Computed values

At the ωB97X level, CaPbTe2 (space group P4/mmm) (on the lattice of CaSnTe2) shows a calculated lowest direct band-gap energy E$_{dir}$ of 5.040 eV.